Computed values

Calculations on ReIr3 [P63/mmc, no. 194] with optB86b-vdW yield a mean atomic volume of 14.4 Å³/atom.

With DFT (PBEsol), we obtain for MnVCo6In4 [C2/m, no. 12] a mean atomic volume of 13.5 Å³/atom.

Calculations on ZrAuCd4 [P6/mmm, no. 191] with hybrid DFT (HSE06) yield a mean atomic volume of 20.6 Å³/atom.

Calculations on Co2NiAl3 [P4/mmm, no. 123] with vdW-DF3-opt2 yield a mean atomic volume of 11.6 Å³/atom.

Calculations on LaYAuZn [F-43m, no. 216] with PBEsol+SOC yield a mean atomic volume of 23.9 Å³/atom.

With DFT (LDA), we obtain for RbCu3SSe [P3m1, no. 156] a mean atomic volume of 23.6 Å³/atom.

With r2SCAN+SOC, we obtain for CaNi2As2 [P-3m1] a mean atomic volume of 17.9 Å³/atom.

With rVV10, we obtain for SnTe2 [P63/mmc, no. 194] a mean atomic volume of 33.2 Å³/atom.